We ran r²SCAN on r²SCAN+rVV10 geometries on a surface O atom (bonded to Hf, and to C of the adsorbate; level with the adsorbate-free surface's top heavy atom) beside intact adsorbed acetylacetone (enol) on hydroxylated m-HfO$_2$($\bar{1}$11) with terminal and bridging OH coverages of 2.3 and 2.3 nm⁻² (coverage = 0.76/nm2) (remark: at best metastable, as a reacted form is lower; a bond of the surface opens) and found that its Bader charge of O (ground state) is -1.25 e and its Bader charge of O (with the core hole, counting its charge) is -0.74 e.